When an indium-site vacancy complexed with a nitrogen-on-phosphorus substitution in InP (lowest-energy configuration for each charge state) is calculated with DFT-r2SCAN, the min eig(P_ij), elastic dipole tensor, q = -2, E_F − E_VBM = 0 (positive for expansion) is -17.4 eV, the middle principal elastic dipole moment at charge -2, Fermi level at VBM (sign convention: positive expands the crystal) is -13.6 eV and the largest principal value of the elastic dipole tensor in charge state -2 with the Fermi level at the VBM (positive for lattice expansion) is -7.8 eV.
We ran DFT-HSE06 on Y on Zr's site in HfZrO4 [Pc] (an ordered alloy, in its lowest form at each charge) (remark: not checked against measurements) and found that its min eig(P_ij), elastic dipole tensor, q = -1, E_F − E_VBM = 0 (positive for expansion) is 5.5 eV, its middle principal elastic dipole moment at charge -1, Fermi level at VBM (sign convention: positive expands the crystal) is 9.3 eV and its largest principal value of the elastic dipole tensor in charge state -1 with the Fermi level at the VBM (positive for lattice expansion) is 12.4 eV.
When interstitial nitrogen complexed with interstitial hydrogen in AlN (lowest-energy configuration for each charge state) is calculated with DFT-HSE06 (remark: not checked against measurements), the minimum principal component of the elastic dipole tensor for q = 0 (positive = expansive) is 10.6 eV, the intermediate eigenvalue of the elastic dipole tensor in charge state 0 (positive for lattice expansion) is 16.4 eV and the highest principal component of the elastic dipole tensor, P_max (charge state 0, positive for expansion of the host) is 19.6 eV.
When a zinc-on-silicon substitution in zinc blende SiGe (ordered alloy, ground-state structure in each charge state) is calculated with DFT-HSE06 (remark: not checked against measurements), the minimum principal component of the elastic dipole tensor for q = 0 (positive = expansive) is -0.4 eV, the intermediate eigenvalue of the elastic dipole tensor in charge state 0 (positive for lattice expansion) is -0.4 eV and the highest principal component of the elastic dipole tensor, P_max (charge state 0, positive for expansion of the host) is 7.4 eV.
When interstitial oxygen complexed with a phosphorus-on-silicon substitution in β-Si3N4 (lowest-energy configuration for each charge state) is calculated with DFT-HSE06 (remark: the pair may not be bound; not checked against measurements), the min eig(P_ij), elastic dipole tensor, q = +1, E_F − E_VBM = 0 (positive for expansion) is -1.3 eV, the middle principal elastic dipole moment at charge +1, Fermi level at VBM (sign convention: positive expands the crystal) is 1.8 eV and the largest principal value of the elastic dipole tensor in charge state +1 with the Fermi level at the VBM (positive for lattice expansion) is 16.6 eV.
We ran DFT-r2SCAN on interstitial oxygen complexed with a silicon-on-lanthanum substitution in hexagonal La2O3 (lowest-energy configuration for each charge state) (remark: the pair may not be bound; not checked against measurements) and found that its min eig(P_ij), elastic dipole tensor, q = +1, E_F − E_VBM = 0 (positive for expansion) is -5.0 eV, its middle principal elastic dipole moment at charge +1, Fermi level at VBM (sign convention: positive expands the crystal) is -0.3 eV and its largest principal value of the elastic dipole tensor in charge state +1 with the Fermi level at the VBM (positive for lattice expansion) is 14.5 eV.
We ran DFT-HSE06 on Mn on Si's site in 3C-SiC [F-43m] (in its lowest form at each charge) (remark: not checked against measurements) and found that its minimum principal component of the elastic dipole tensor for q = 0 (positive = expansive) is 1.9 eV, its intermediate eigenvalue of the elastic dipole tensor in charge state 0 (positive for lattice expansion) is 1.9 eV and its highest principal component of the elastic dipole tensor, P_max (charge state 0, positive for expansion of the host) is 9.4 eV.
We ran DD-r²SCAN on Pb on Si's site in alpha-quartz SiO2 [P3221] (in its lowest form at each charge) (remark: the supercell may bias an open shell's anisotropy; not checked against measurements) and found that its min eig(P_ij), elastic dipole tensor, q = -1, E_F − E_VBM = 0 (positive for expansion) is 0.7 eV, its middle principal elastic dipole moment at charge -1, Fermi level at VBM (sign convention: positive expands the crystal) is 8.5 eV and its largest principal value of the elastic dipole tensor in charge state -1 with the Fermi level at the VBM (positive for lattice expansion) is 10.8 eV.
We ran DFT-HSE06 on a single vacancy complexed with a silicon substitutional in diamond (C) (ground-state configuration along the migration path) (remark: the same calculation in r2SCAN missed its lab check) and found that its min eig(P_ij), elastic dipole tensor, q = -2, E_F − E_VBM = 0 (positive for expansion) is -24.2 eV, its middle principal elastic dipole moment at charge -2, Fermi level at VBM (sign convention: positive expands the crystal) is 25.9 eV and its largest principal value of the elastic dipole tensor in charge state -2 with the Fermi level at the VBM (positive for lattice expansion) is 25.9 eV.
We ran DFT-r2SCAN on a cobalt-on-zirconium substitution in monoclinic ZrO2 [P2_1/c] (lowest-energy configuration for each charge state) (remark: the supercell may bias an open shell's anisotropy; a doubtful electronic state; not checked against measurements) and found that its minimum principal component of the elastic dipole tensor for q = 0 (positive = expansive) is -9.4 eV, its intermediate eigenvalue of the elastic dipole tensor in charge state 0 (positive for lattice expansion) is -5.1 eV and its highest principal component of the elastic dipole tensor, P_max (charge state 0, positive for expansion of the host) is -2.0 eV.
We ran DFT-HSE06 on interstitial oxygen complexed with interstitial oxygen in monoclinic HfO2 [P2_1/c] (lowest-energy configuration for each charge state) (remark: the supercell may bias an open shell's anisotropy; not checked against measurements) and found that its min eig(P_ij), elastic dipole tensor, q = +1, E_F − E_VBM = 0 (positive for expansion) is 6.5 eV, its middle principal elastic dipole moment at charge +1, Fermi level at VBM (sign convention: positive expands the crystal) is 14.2 eV and its largest principal value of the elastic dipole tensor in charge state +1 with the Fermi level at the VBM (positive for lattice expansion) is 16.2 eV.
We ran DFT-HSE06 on an indium substitutional complexed with a boron substitutional in Si (lowest-energy configuration for each charge state) (remark: the spin is unsure) and found that its minimum principal component of the elastic dipole tensor for q = 0 (positive = expansive) is -8.0 eV, its intermediate eigenvalue of the elastic dipole tensor in charge state 0 (positive for lattice expansion) is 1.3 eV and its highest principal component of the elastic dipole tensor, P_max (charge state 0, positive for expansion of the host) is 1.3 eV.